First-principles data

the first transition state in the aqueous cleavage of the Ti-O bond of Ti(OH)3-OTi(OH)3 (a cluster model of TiO2) by HF2⁻, 1 further explicit water, etchant at 1 mol/L, a path on which the metal first binds the new group; at this point: Ti-F forms
functional: B3LYP-D4/C-PCM
Ti-O bond distance (bond to the leaving group): 1.801 Å
imag. freq. (abs. value): 100 cm-1
interatomic distance r(Ti-F) for the developing bond: 2.651 Å
angle of the bond being formed to the leaving-group bond: 81 deg

second transition structure along the aqueous reaction pathway for F⁻-mediated Ti–O scission in TiO2 modeled as a Ti(OH)F2-OTi(OH)3 cluster, 3 further explicit waters, etchant at 1 mol/L, a path on which the metal first binds the new group; at this point: H transfer
functional: B3LYP-D4/C-PCM
Ti-O bond distance (bond to the leaving group): 2.087 Å
imag. freq. (abs. value): 774 cm-1

Rh [Fm-3m], Ti-O pair (Ti on Rh's site and interstitial O), 108-site supercell
functional: r2SCAN
Ti–O interatomic distance (most energetically favourable geometry identified): 1.87 Å

first transition state in the aqueous cleavage of the Ti-O bond of TiF3-OSi(OH)3 (a cluster model of a silicate of Ti) by H2O2 (keeping its O-O bond), 3 further explicit waters, etchant at 1 mol/L, a path on which the metal first binds the new group; at this point: Ti-O forms
functional: B3LYP-D4/C-PCM
Ti-O bond distance (bond to the leaving group): 1.789 Å
imag. freq. (abs. value): 60 cm-1
interatomic distance r(Ti-O) for the developing bond: 3.189 Å
angle of the bond being formed to the leaving-group bond: 71 deg